Simulation summary

We ran PBEsol on trigonal BiMgRbBr6 (space group P312) and found that its calculated electronic band gap is 3.4 eV.
When Sn2Ge2SSe3 (space group Pm) is calculated with r2SCAN+rVV10, the calculated E_g (direct) is 1.223 eV.